Computed values

Q: What does BEEF-vdW give for Ta3Ni4 (I4/mmm)?
A: The theoretical bandgap energy is 0.00 eV.